Simulation summary

Q: What does HSE give for Ta_V in NaVO2F2 (space group P2_1, #4) (substitution level 1/4)?
A: The substitution energy E_sub is -1.82 eV.

Q: What does HSE give for Ge_Sb in ordered In0.25Al0.75P0.5Sb0.5 (space group Cmm2, #35) (substitution level 1/8) (remark: doubtful: it includes the strain energy of another functional's geometry)?
A: The substitution energy E_sub is 1.09 eV.

Q: What does r²SCAN give for Nb substituting for Mo in Ba2CoMoO6 (space group Fm-3m) (1 in 4) (remark: doubtful: the reference from which the result counts may be unsound)?
A: The substitution energy E_sub is -2.33 eV.

Q: What does r²SCAN give for Mn_Si in beta-Y2Si2O7 (substitution level 1/6)?
A: The substitution energy E_sub is 4.93 eV.

Task: estimate the HSE result for Se_O (6-fold site) in A-La2O3 (substitution level 1/18).
Answer: substitution energy E_sub 2.55 eV

Q: What does MACE-MPA-0 (machine-learned potential) give for Co_Cu in chalcopyrite CuBS2 (substitution level 1/8)?
A: The substitution energy E_sub is 0.60 eV.

Q: What does r²SCAN+D3(BJ)-ATM give for Sc_Ta (4-fold site) in Ta3Si (space group P1, #1) (substitution level 1/24) (remark: doubtful: it includes the strain energy of another functional's geometry)?
A: The substitution energy E_sub is 0.06 eV.

Q: What does r²SCAN+D4 give for Se_I (5-fold site) in Cs3LaI6 (space group P4_2/m, #84) (substitution level 1/24) (remark: doubtful: it includes the strain energy of another functional's geometry)?
A: The substitution energy E_sub is 2.26 eV.

Q: What does HSE give for Ga substituting for Sn in Pb8Sn2S5Se5 (space group P-1) (1 in 4) (remark: doubtful: it includes the strain energy of another functional's geometry)?
A: The substitution energy E_sub is 0.63 eV.

Q: What does r²SCAN give for Li_Mg (next to 12 Mg) in Mg14CuBi (space group P-6m2, #187) (substitution level 1/28)?
A: The substitution energy E_sub is -0.19 eV.

Task: estimate the r²SCAN result for Mg_Pd (next to 7 Pd and 5 Ti) in Ti2Pd3 (space group C2/m, #12) (substitution level 1/18).
Answer: substitution energy E_sub 1.03 eV

Task: estimate the PET-OMAD-S (machine-learned potential) result for Si_Al in FeCu2Al4 (space group I4/mmm, #139) (substitution level 1/20).
Answer: substitution energy E_sub -0.13 eV

Task: estimate the GGA-PBEsol result for Se_Br in Cs2MoBr6 (space group Fm-3m, #225) (substitution level 1/24).
Answer: substitution energy E_sub 1.02 eV

Q: What does HSE give for Na_Sn in ζ′-Au5Sn (substitution level 1/4) (remark: doubtful)?
A: The substitution energy E_sub is -0.23 eV.

Q: What does r²SCAN-L give for Ge_Sn in thoreaulite (Ta2SnO6) (substitution level 1/4) (remark: doubtful: it includes the strain energy of another functional's geometry)?
A: The substitution energy E_sub is 0.54 eV.

Task: estimate the mBEEF result for Bi_As in ordered InP0.25As0.25Sb0.5 (space group P3m1, #156) (substitution level 1/4) (remark: doubtful: it includes the strain energy of another functional's geometry).
Answer: substitution energy E_sub 0.66 eV

Q: What does LDA give for Pb_In (site 1 of 2) in Mg12AuIn3 (space group P4/mmm, #123) (substitution level 1/6) (remark: doubtful: it includes the strain energy of another functional's geometry)?
A: The substitution energy E_sub is 0.14 eV.

Q: What does GGA-PBEsol give for Co_Ni in SrNiGe3 (space group I4mm, #107) (substitution level 1/5)?
A: The substitution energy E_sub is 0.25 eV.

Task: estimate the MS-B86bl result for Re_W (next to 1 S and 5 Se) in TaW3S3Se5 (space group P1, #1) (substitution level 1/6) (remark: doubtful: it includes the strain energy of another functional's geometry).
Answer: substitution energy E_sub 1.08 eV

Q: What does r²SCAN+rVV10 give for Au_Cu in GeCu2O4 (space group C2/c, #15) (substitution level 1/8) (remark: doubtful: it includes the strain energy of another functional's geometry)?
A: The substitution energy E_sub is 2.73 eV.

Task: estimate the HSE result for Bi_Sb (site 2 of 4) in ordered In0.6Ga0.4P0.2Sb0.8 (space group R3m, #160) (substitution level 1/16) (remark: doubtful: it includes the strain energy of another functional's geometry).
Answer: substitution energy E_sub 0.38 eV

Q: What does GGA-PBEsol give for Sb_Sn in A15 V3Sn (substitution level 1/8)?
A: The substitution energy E_sub is -0.63 eV.

Task: estimate the HSE result for Ag_Ir in SrIr2Ge2 (space group I4/mmm, #139) (substitution level 1/10).
Answer: substitution energy E_sub 2.19 eV

Q: What does GGA-PBEsol give for Mg_Cu (site 1 of 2) in BaCu3O4 (space group Cmmm, #65) (substitution level 1/12)?
A: The substitution energy E_sub is -3.15 eV.